Calculated properties

According to HSE06, FeCrO$_{4}$ (ferrous chromate) (I-4, No. 82) has a calculated band gap E$_{g}$ of 1.59 eV.